First-principles data

Task: estimate the DFT-PBEsol result for cubic barium metatitanate in Pm-3m (compare: structure).
Answer: band gap in PBEsol 1.81 eV
Experimentally, it has a band gap of 3.41 eV (thermal gap from high-temperature equilibrium conductivity (above 600 C), conductivity minimum vs PO2).

Q: What does DFT-PBEsol give for LiBaHTe in P3m1 (compare: mixture)?
A: The band gap in PBEsol is 2.12 eV.